DFT results

| Crystal | Symmetry | Method | Result |
|---|---|---|---|
| orthorhombic LiHf2N3 | Immm, orthorhombic | DFT-HSE06 | calculated minimum vertical gap between the valence and conduction bands 1.83 eV; bandgap calculated with spin–orbit coupling (SOC) 1.55 eV |
| tetragonal MgNi2Si2 | I4/mmm, tetragonal | DFT-r2SCAN | compression modulus 132 GPa |